Task: estimate the PBE result for Bi substituting for Te (next to 1 Cd and 3 Hg) in HgCd2STe2 in P3m1 (1 in 8).
Answer: substitution energy E_sub 1.1 eV

Q: What does PBEsol give for a Cu substitutional on Pt in MnFePtNi5 in Immm, orthorhombic (1/4 substitution)?
A: The substitution energy E_sub is 0.6 eV.